Calculated properties

L11 NiCu, (11-20) facet, 4.9 Å thick film
functional: PBEsol
density of electronic states g(E) within roughly 0.2 eV on either side of the Fermi level: 1.210 states/eV per atom
spin polarization P close to the Fermi level: -62.89 %
maximum spin magnetic moment on a single atom: 0.443 μB

hexagonal TiNbInC (P-6m2), (11-20) facet, 7.9 Å thick film
functional: PBE
vacuum work function: 3.59 eV

Ti3AlN4 (P-43m), neutral N vacancy, 32-atom cell
functional: PBEsol
density of electronic states g(E) within roughly 0.4 eV on either side of the Fermi level: 0.564 states/eV per atom

monoclinic NbWSSe3 (Pm), substitutional Cl on the Se site (Cl_{Se}) (site 1 of 6), 8.33% Cl doping
functional: PBE+D3(BJ)
remark: doubtful
density of electronic states g(E) within roughly 0.4 eV on either side of the Fermi level: 0.382 states/eV per atom

monoclinic ordered Cd0.5Mg0.25Zn0.25S0.75Te0.25 (Pm), neutral Cd on the Zn site (Cd_{Zn}), supercell size: 32 atoms, reference: pure elements
functional: PBE+D3
remark: doubtful: it includes the strain energy of another functional's geometry
defect formation energy: 0.37 eV

rhombohedral ordered AlAs0.5Sb0.5 (R3m)
functional: PBEsol
conduction-band effective mass: 0.11 mₑ

Te, (10-11) surface slab, around 10 angstroms thick, outermost tellurium swapped out for sulfur
functional: r2SCAN
computed Eg^dir: 0.646 eV

Y2CH2 (P-3m1), B substituting for C, 1 in 6
functional: r2SCAN
substitutional energy: 1.93 eV

monoclinic ordered Ge0.75Si0.25O2 (C2), substitutional Al on the Ge site (Al_{Ge}) (site 2 of 2), 1 out of 6
functional: PET-OMat-S+D3(BJ) (machine-learned potential)
substitutional energy: -1.05 eV

AlN, (11-20) facet, 4.7 Å thick film
functional: HSE06@PBE
computed bandgap: 3.29 eV
experiment: bulk AlN (2H, P63mc): band gap = 6.2 eV (direct)

monoclinic ordered MoTe0.5S1.5 (Cm), nanosheet, 1L
functional: PBE0@PBE
remark: doubtful
EA: 2.89 eV

tetragonal ordered In0.2Ga0.4Al0.4As (I-4m2)
functional: PET-OMAD-S (machine-learned potential)
volume: 23.8 Å³ per atom

hexagonal ordered In0.5Ga0.5Se (P63mc), nanosheet, 1L
functional: PET-OMAD-S (machine-learned potential)
remark: doubtful: it includes the strain energy of another functional's geometry
ΔEf: -0.48 eV per atom

triclinic AgAlCl4 (P-1)
functional: PBE+D3(BJ)
volume: 22.5 Å³ per atom

hexagonal ordered W0.25Mo0.75C (P-6m2), substitutional O on the C site (O_{C}) (next to 6 Mo), 1 out of 12
functional: PBEsol
a-axis lattice constant: 5.789 angstrom
lattice constant c: 2.815 angstrom
average nearest-neighbor distance at the 6-coordinate dopant site: 2.201 angstrom
relative change in volume per atom: -0.025 %

NiFe (R-3m), (10-10) surface, 4.3 Å film
functional: PBEsol
spin polarization P close to the Fermi level: -69.80 %
maximum spin magnetic moment on a single atom: 2.824 μB

PbSb2O6-type SrSb2O6 (P-31m)
functional: SevenNet-l3i5 (machine-learned potential)
isotropic shear modulus μ (Hill approximation): 44.37 GPa
Young's modulus (Voigt–Reuss–Hill average): 114.2 GPa
elastic stiffness constant C11: 207.8 GPa
elastic stiffness constant C12: 95.83 GPa
elastic stiffness constant C13: 45.05 GPa
elastic stiffness constant C33: 97.87 GPa

tetragonal TaNb2C3 (I4/mmm), neutral missing C atom (v_{C}) (next to 5 Nb and 1 Ta), supercell size: 30 atoms, reference: pure elements
functional: PBE
defect formation energy: 0.31 eV

ScCuSi (P-62m), (10-10) surface, 21.9 Å film
functional: PET-OMAD-S (machine-learned potential)
surface energy σ: 1.95 J/m²

cubic Li3TlTe3 (Pm-3m)
functional: PBE
volume: 31.2 Å³ per atom

tetragonal EuTiO3
functional: LDA
maximum spin magnetic moment on a single atom: 6.454 μB

orthorhombic Ta2CuAl (Pmmm)
functional: PBEsol
remark: without LO-TO splitting
highest phonon wavenumber at q = 0 (without LO–TO splitting): 354 cm⁻¹

omega-phase Ti, (0001) facet, 3.7 Å thick film
functional: MEAM (force field)
surface energy σ: 1.91 J/m²
experiment: Ti (P63/mmc): mean surface energy = 1.7 J/m²

monoclinic LaYNb2O8 (C2), substitutional Mo on the Nb site (Mo_{Nb}) (site 1 of 2), 1 out of 4
functional: PBEsol
remark: doubtful
maximum spin magnetic moment on a single atom: 0.715 μB